DFT results

According to r²SCAN, the (H<sub>i</sub> + O<sub>i</sub>) complex in hexagonal La<sub>2</sub>O<sub>3</sub> (space group P-3m1, No. 164) (charge -1, at a 6-fold site of O, C2h symmetry, local vibrational mode: the 5th highest of 5, mostly of atoms other than the defect's H and O) (remark: the structure may be metastable in r2SCAN; may lie within the host's longitudinal optical band) has a normalised kinetic energy distribution (KED) weight in the mode for a neighbouring O atom 2.54 Å away from the defect's O of 0.24, a kinetic energy fraction of the mode localized on an O atom near the defect of 0.24, a modal KE fraction (O neighbour, 1.17 Å from defect H) of 0.04 and a fraction of the mode's kinetic energy localized on the defect's O atom of 0.04.

At the r²SCAN level, the (S<sub>As</sub> + Si<sub>Ga</sub>) complex in GaAs (charge 0, C3v symmetry, local vibrational mode: the 3rd highest of 3) (remark: may lie within the host's longitudinal optical band) shows a fraction of the mode's kinetic energy localized on the defect's Si atom of 0.47, a KE(As)/KE(mode) for As at 2.44 Å from defect Si (maximum over 3 such atoms) of 0.10, a fractional contribution to the mode's kinetic energy from the 2nd largest contributor of 3 arsenic atoms 2.44 Å from the defect's silicon of 0.09, a fraction of the mode's kinetic energy on an As atom 2.44 Å from the defect's Si (3rd largest fraction among 3 such atoms) of 0.08 and a vibration angle of the defect's Si atom from a ⟨111⟩ direction of 2 deg.